Simulation summary

## Cu2GaAlTe4 (space group Pmn21)
r2SCAN+rVV10 results
heat of formation: -0.3 eV/atom

## CaHf15C8N8 (space group Pm)
DFT-LDA results
heat of formation: -1.6 eV/atom